Cr₂NdGe₂N (space group P4/mmm); r2SCAN, with faces that a learned potential relaxed and DFT didn't; formation energy of a 5 nm particle, from slabs that a learned potential relaxed and DFT didn't -0.461 eV per atom
Sn₂La₂O₇ (space group P2₁/c); r2SCAN, with faces that a learned potential relaxed and DFT didn't; formation energy of a 5 nm particle, from slabs that a learned potential relaxed and DFT didn't -2.490 eV per atom
NASICON Nb₂P₃O₁₂, face: (1 0 4); r2SCAN+rVV10, with faces that a learned potential relaxed and DFT didn't; formation energy of a 5 nm particle, from slabs that a learned potential relaxed and DFT didn't -2.514 eV per atom
Sn₂Cu₂Sm (space group P4/nmm); r2SCAN, with faces that a learned potential relaxed and DFT didn't; formation energy of a 5 nm particle, from slabs that a learned potential relaxed and DFT didn't -0.245 eV per atom
TiP (space group P6₃/mmc); r2SCAN, with faces that a learned potential relaxed and DFT didn't; formation energy of a 5 nm particle, from slabs that a learned potential relaxed and DFT didn't -1.091 eV per atom
CaGaO(BO3) (space group Ccc2); r2SCAN, with faces that a learned potential relaxed and DFT didn't; formation energy of a 5 nm particle, from slabs that a learned potential relaxed and DFT didn't -2.607 eV per atom
BiScO2 (space group P63/mmc), face: (0 0 1); r2SCAN, with faces that a learned potential relaxed and DFT didn't; formation energy of a 5 nm particle, from slabs that a learned potential relaxed and DFT didn't -2.425 eV per atom
LaCu5Si3 (space group Pnma); r2SCAN, with faces that a learned potential relaxed and DFT didn't; formation energy of a 5 nm particle, from slabs that a learned potential relaxed and DFT didn't -0.141 eV per atom
AsTe (space group Fm-3m); r2SCAN+rVV10, with faces that a learned potential relaxed and DFT didn't; formation energy of a 5 nm particle, from slabs that a learned potential relaxed and DFT didn't 0.194 eV per atom
NaScGe2O6 (space group C2/c); r2SCAN, with faces that a learned potential relaxed and DFT didn't; formation energy of a 5 nm particle, from slabs that a learned potential relaxed and DFT didn't -2.310 eV per atom
Cr₂AlO₆ (space group P321), face: (0 0 1); r2SCAN, with faces that a learned potential relaxed and DFT didn't; formation energy of a 5 nm particle, from slabs that a learned potential relaxed and DFT didn't -2.235 eV per atom
stannite ZnCu₂SiTe₄, face: (1 1 0); r2SCAN+rVV10, with faces that a learned potential relaxed and DFT didn't; formation energy of a 5 nm particle, from slabs that a learned potential relaxed and DFT didn't -0.096 eV per atom
InLiSi₂O₆ clinopyroxene, face: (1 1 -1); r2SCAN, with faces that a learned potential relaxed and DFT didn't; formation energy of a 5 nm particle, from slabs that a learned potential relaxed and DFT didn't -2.538 eV per atom
Al₇Co₂Fe₂ (space group C2/m); r2SCAN, with faces that a learned potential relaxed and DFT didn't; formation energy of a 5 nm particle, from slabs that a learned potential relaxed and DFT didn't -0.094 eV per atom
CeRbTe₂ (space group R-3m), face: (0 0 1); r2SCAN+rVV10, with faces that a learned potential relaxed and DFT didn't; formation energy of a 5 nm particle, from slabs that a learned potential relaxed and DFT didn't -1.533 eV per atom
PtRb₂As₂ (space group Cmcm); r2SCAN+rVV10, with faces that a learned potential relaxed and DFT didn't; formation energy of a 5 nm particle, from slabs that a learned potential relaxed and DFT didn't -0.500 eV per atom
GdGa6 (space group P4/nbm); r2SCAN, with faces that a learned potential relaxed and DFT didn't; formation energy of a 5 nm particle, from slabs that a learned potential relaxed and DFT didn't -0.187 eV per atom
NiC8O2N6H12S2 (space group P21/c); r2SCAN+rVV10, with faces that a learned potential relaxed and DFT didn't; formation energy of a 5 nm particle, from slabs that a learned potential relaxed and DFT didn't -0.069 eV per atom
GaNi₂Ce (space group Pmma); r2SCAN+rVV10, with faces that a learned potential relaxed and DFT didn't; formation energy of a 5 nm particle, from slabs that a learned potential relaxed and DFT didn't -0.299 eV per atom
defect chalcopyrite Ga₂ZnTe₄; r2SCAN+rVV10, with faces that a learned potential relaxed and DFT didn't; formation energy of a 5 nm particle, from slabs that a learned potential relaxed and DFT didn't -0.312 eV per atom
V₃C₂ (space group Cmcm); r2SCAN, with faces that a learned potential relaxed and DFT didn't; formation energy of a 5 nm particle, from slabs that a learned potential relaxed and DFT didn't -0.348 eV per atom
InZn₂Ti₂ (space group Cmmm), face: (0 1 0); r2SCAN+rVV10, with faces that a learned potential relaxed and DFT didn't; formation energy of a 5 nm particle, from slabs that a learned potential relaxed and DFT didn't -0.032 eV per atom
TiAlFeO₅ (space group Cm); r2SCAN+U, with faces that a learned potential relaxed and DFT didn't; formation energy of a 5 nm particle, from slabs that a learned potential relaxed and DFT didn't -2.665 eV per atom
SnCa₂O₄ (space group Pbam); r2SCAN, with faces that a learned potential relaxed and DFT didn't; formation energy of a 5 nm particle, from slabs that a learned potential relaxed and DFT didn't -2.593 eV per atom